Computed values

crystal & case & method & ²⁷Al nuclear quadrupole coupling constant (NQCC) [MHz] & integrated spin magnetization in the atom's Voronoi volume [electrons] \\
\hline
aluminum nitride & complex formed by zinc substituting for aluminum and hafnium substituting for aluminum (ZnAl–HfAl), charge -1, spin 1/2, about Cs symmetry, nucleus: Al with 4 N at 1.87 to 1.91 Å, 3.26 Å from the atom with the most spin & DD-PBE0 on HSE06 geometries & 3.45 & 0.011 \\